Calculated properties

## Bi1 Mn1 O6 Te1 (P21/c, no. 14)
r²SCAN+U results
electrons per atom (filled shells, Bi 6s): 1.8
band centre from the valence band top (filled shells, Bi 6s): -8.67 eV
electrons per atom (filled shells, Bi 6p): 1.2
band centre from the valence band top (filled shells, Bi 6p): -4.73 eV
electrons per atom (filled shells, Mn 3d): 4.9
band centre from the valence band top (filled shells, Mn 3d): -3.66 eV

## FeRh5Ga2 (I4/mmm)
DFT-r2SCAN results
electrons per atom (filled shells, Fe 3d): 6.4
band centre from the Fermi level (filled shells, Fe 3d): -3.73 eV
electrons per atom (filled shells, Rh 4d): 8.3
band centre from the Fermi level (filled shells, Rh 4d): -2.76 eV
electrons per atom (filled shells, Ga 4s): 1.0
band centre from the Fermi level (filled shells, Ga 4s): -7.73 eV